- VRu15B24 [P3m1]: DFT (r2SCAN) average volume per atom 9.3 Å³ per atom
- (100) V8N surface [C2/m, #12]: DFT (r2SCAN) surface formation energy 2.95 J/m^2
- Cs2LiRuI6 [P-3m1, #164]: r2SCAN+rVV10 (remark: the magnetic order is undecided) largest atom-resolved magnetic moment 0.82 μB, magnetization 0.00 T
- Sc3Zr5N8 [R-3m, #166], point defect N_{i}: DFT (r2SCAN) single-atom nitrogen binding energy in the host -2.88 eV, relaxation volume Ω_rel of an interstitial nitrogen atom 13.3 Å³, change in total magnetization of the cell upon insertion of one N atom 0.00 μB
- Zn4Sn3WP16O48 [P1, #1]: DFT (r2SCAN) bulk elastic modulus 36 GPa
- Fe6CoGe [R3m]: DFT (r2SCAN) bulk elastic modulus 168 GPa
- tetradymite-type Sb2Te2Se: r2SCAN+rVV10 layer exfoliation energy 19.3 meV/Å^2, monolayer ionization potential 5.102 eV, net magnetic moment per unit area of a freestanding monolayer 0 μB per nm², computed difference between the minimum direct gap and the fundamental band gap of the freestanding monolayer 0.22 eV, computed band gap increase from bulk to freestanding monolayer 0.65 eV
- Ca8HfTi7O24 [I4/m, #87]: hybrid DFT (HSE06) average volume per atom 11.3 Å³ per atom